Simulation summary

Formula  Space group  System  Method  Remark  Result
GeSi2  P-3m1, No. 164  under biaxial strain of +1.2% in the (0001) plane  GFN1-xTB (tight binding)  -  strain energy E_s 3.384 meV/atom; half-trace of the in-plane stress tensor (compression negative) 1.948 GPa
ordered Mg0.5Cd0.25Zn0.25S  Cm, No. 8  Cm-ordered  DFT-HSE06  -  calculated VBM–CBM gap 3.24 eV
Ba2GeTe4  P21/m, No. 11  -  r²SCAN+SOC  doubtful: it includes the strain energy of another functional's geometry  formation energy from the elements -1.24 eV atom⁻¹
AlAs  Cmcm  -  DFT (LDA)  -  electronic density of states near the Fermi level (within about 0.2 eV) 0.421 states/eV per atom
V2B  I4/mcm  -  DFT (LDA)  -  volume 10.0 Å³ per atom
AuTi2V  P42/mmc, No. 131  -  DFT-PBEsol  -  electronic density of states near the Fermi level (within about 0.2 eV) 0.792 states/eV per atom; isotropic shear modulus μ (Hill approximation) 92.37 GPa; Young's modulus (Voigt–Reuss–Hill average) 234.9 GPa; C11 316.9 GPa; C12 91.08 GPa; C13 94.72 GPa
BiCuO2  P63/mmc, No. 194  -  LDA+U  -  volume 16.5 Å³ per atom
W2Cu5Pt7Pd2  I-42m  -  PET-OMat-S (machine-learned potential)  -  isotropic shear modulus μ (Hill approximation) 59.85 GPa; Young's modulus (Voigt–Reuss–Hill average) 164.2 GPa; C11 309.6 GPa; C12 155.0 GPa; C13 183.3 GPa; C33 261.5 GPa